O3 Zr2 (space group No. 62)
functional: r2SCAN+rVV10
magnetic moment: 0.00 μB per atom

Bi2 Ca3 La3 Te4 (space group No. 164)
functional: rev-vdW-DF2
magnetic moment: 0.00 μB per atom